Calculated properties

GFN1-xTB (tight binding) gives Al<sub>4</sub>NPAs<sub>2</sub> in P-42m (+1% isotropic strain within the (001) plane) an E(ε) − E(0) of 1.128 meV/atom and a half-trace of the in-plane stress tensor (compression negative) of 0.934 GPa.
SevenNet-l3i5 (machine-learned potential) predicts that MgCuF<sub>4</sub> in P2<sub>1</sub>/c has a ΔE<sub>f</sub> of -2.6 eV atom⁻¹.
MACE-MPA-0 (machine-learned potential) gives TiPdNiGa in F-43m a lowest q = 0 optical phonon frequency ν<sub>opt</sub> (minus sign if imaginary) of 108.2 cm⁻¹.
HSE12s gives CaPdAu in Imma an average DOS within approximately ±0.2 eV of the Fermi level of 0.273 states/eV per atom.
DFT (LDA) predicts that AlInSiS in Cc has a cell volume per atom of 23 A^3/atom.
DFT-HSE06 predicts that CdHg<sub>3</sub>Se<sub>3</sub>Te in R3m has a theoretical E<sub>gap</sub> of 0.2 eV.
DFT-r2SCAN predicts that SnGe<sub>8</sub>Pb<sub>3</sub> in Pmm2 (at p = 1.5 GPa) has an average DOS within approximately ±0.4 eV of the Fermi level of 0.139 states/eV per atom.
PET-OMAD-S (machine-learned potential) predicts that In3Al2NAs4 in R3m has a ΔE<sub>f</sub> of -0.2 eV atom⁻¹.
DFT (LDA) predicts that NaLi<sub>2</sub>GaI<sub>4</sub> in I4/mmm has a theoretical E<sub>gap</sub> of 1.4 eV.
DFT-PBEsol gives SrCaPt2Ga2 in P-3m1 (on the lattice of SrYPt2Ga2) an average DOS within approximately ±0.2 eV of the Fermi level of 0.598 states/eV per atom, a Drude plasma energy ħω_p averaged over directions of 5.290 eV, a basal-plane Drude plasma energy ħω_p of 6.155 eV, a Drude ħω_p (c-axis component) of 2.865 eV, a mean ρ<sub>0</sub> × λ over crystal directions of 12.05 10⁻¹⁶ Ω m² and a (ρλ)_ab of 9.290 10⁻¹⁶ Ω m².
DFT-r2SCAN predicts that YScAsTe in R3m has a cell volume per atom of 25 A^3/atom.
DFT-PBEsol predicts that NaPS<sub>3</sub> in Immm has a cell volume per atom of 24 A^3/atom.
RS-DDH predicts that NiPtO<sub>3</sub> in R-3 has a net spin moment of 0.0 μB per atom.
PET-OMat-S (machine-learned potential) predicts that WTa2V3C3 in P3m1 has a G<sub>Hill</sub> of 109.0 GPa, a Hill-averaged Young's modulus of 283.8 GPa, an elastic stiffness c11 of 436.5 GPa, an elastic stiffness c12 of 130.9 GPa, an elastic stiffness c13 of 148.1 GPa and an elastic stiffness c33 of 422.7 GPa.
DFT-HSE06 predicts that SrPbSeO<sub>6</sub> in P312 (using the SrPbTeO<sub>6</sub> cell parameters) has a theoretical E<sub>gap</sub> of 2.5 eV.
OFR2 gives AcBr2I in Cmcm a theoretical direct gap E<sub>g</sub>,dir of 3.223 eV.
r2SCAN+D3(BJ)-ATM predicts that SOBr<sub>2</sub> in P2<sub>1</sub>/m (remark: without LO-TO splitting) has an ω<sub>max</sub>(Γ) of 1228 cm⁻¹.
DFT-r2SCAN predicts that In<sub>3</sub>Al<sub>3</sub>Sb<sub>5</sub>As in P3m1 (remark: without LO-TO splitting) has an ω<sub>max</sub>(Γ) of 346 cm⁻¹.
r2SCAN+SOC gives Pb<sub>4</sub>SSe<sub>2</sub>Te in R3m (at p = 6 GPa) a theoretical E<sub>gap</sub> of 0.2 eV.
PET-OMAD-S (machine-learned potential) gives hcp titanium an elastic stiffness c44 of 41.94 GPa, a polycrystalline Poisson's ratio ν (Hill average) of 0.308, a polycrystalline P-wave velocity of 6.020 km/s, a v<sub>t</sub> (polycrystal) of 3.168 km/s and a θ<sub>D</sub>^el of 412.5 K. Experimentally, Ti (P63/mmc) has a C44 of 46.7 GPa (hexagonal, single crystal, 293 K), a Poisson's ratio of 0.34 (>99% purity), a longitudinal speed of sound of 6070 m/s (298 K), a transverse speed of sound of 3125 m/s (298 K) and a Debye temperature of 415 K (α, A3).
HISS predicts that MgRhCuGa in Pmmm (remark: doubtful: it relaxed to a cell whose proportions differ from the given one's by over 8%) has an average DOS within approximately ±0.2 eV of the Fermi level of 0.289 states/eV per atom and an average band velocity magnitude at E<sub>F</sub> of 9.229 10⁵ m/s.
DFT-HSE06 gives Cd<sub>2</sub>HgS<sub>2</sub>Te in P3m1 a theoretical direct gap E<sub>g</sub>,dir of 0.204 eV.
DFT-PBEsol gives AuCuSi in F-43m an average DOS within approximately ±0.2 eV of the Fermi level of 0.358 states/eV per atom, an average band velocity magnitude at E<sub>F</sub> of 11.20 10⁵ m/s, a G<sub>Hill</sub> of 31.43 GPa, a Hill-averaged Young's modulus of 87.65 GPa, an elastic stiffness c11 of 170.0 GPa and an elastic stiffness c12 of 122.7 GPa.
DFT-PBEsol gives HfGaGe in Imma a bulk modulus of 97 GPa.